## Ag$_{2}$MgF$_{4}$ (I4/mmm)
evGW0 results
computed band gap: 4.8 eV

## Be(NH$_{2}$)$_{2}$ (I-42d)
HSE06 results
computed band gap: 5.1 eV

## Be$_{2}$Ga$_{5}$AlI$_{12}$ (P2$_{1}$)
HSE06 results
computed band gap: 3.0 eV

## Al5As4P (Cmc21)
HSE06 results
computed band gap: 2.4 eV

## NbOCl$_{2}$F (Cmc2$_{1}$)
HSE06 results
computed band gap: 2.8 eV

## PtBiSb (Pca2$_{1}$)
r²SCAN+rVV10 results
computed band gap: 0.0 eV

## Cs$_{2}$KHF$_{2}$ (I4/mmm)
r²SCAN+rVV10 results
computed band gap: 4.0 eV

## Ca2CuCd2P3 (P63/mmc)
r²SCAN+rVV10 results
computed band gap: 0.8 eV

## PaCBr (P4/nmm)
HSE06 results
computed band gap: 1.6 eV

## PoOBr$_{2}$ (P2$_{1}$/m)
DD-r²SCANH with spin-orbit coupling results
computed band gap: 3.2 eV

## Ba2PI (R-3m)
r²SCAN+rVV10 results
computed band gap: 1.5 eV

## γ-lanthanum metaborate
HSE06 results
computed band gap: 7.4 eV

## SrMnF$_{6}$ (R-3m)
r2SCAN results
computed band gap: 3.5 eV

## HgTaSeS (P3m1)
r²SCAN+rVV10 results
computed band gap: 0.0 eV

## CsLa$_{5}$H$_{5}$S$_{4}$ (R3m)
r2SCAN results
computed band gap: 0.0 eV

## Pb3TiO6 (R3)
rev-vdW-DF2 results
computed band gap: 1.2 eV